First-principles data

BiSeI (Pnma), (010) face, 4.2-Å-thick slab | PBEsol (remark: doubtful: it includes the strain energy of another functional's geometry) | surface energy σ: 0.24 J/m^2
ScAl3O6 (P-3m1), neutral antisite Al on the Sc sublattice (AlSc), cell size N_atoms = 40 | B3LYP | calculated width of the largest electronic gap close to EF: 5.723 eV | calculated HOMO-LUMO gap: 5.723 eV
BaSrTiO4 (I4mm), neutral O-site vacancy (VO) (site 1 of 3), cell size N_atoms = 35 | LDA+U (remark: doubtful: the moment doesn't fit the electron count, so bands are partly filled on this k-mesh) | calculated width of the largest electronic gap close to EF: 2.139 eV | calculated HOMO-LUMO gap: 0.000 eV
Bi2Se3 (Pnma), (100) face, 17.5-Å-thick slab | HSE06@PBE | calculated minimum direct band gap: 1.608 eV [experiment: bulk Bi2Se3 (tetradymite, R-3m): band gap = 0.27 eV (298 K)]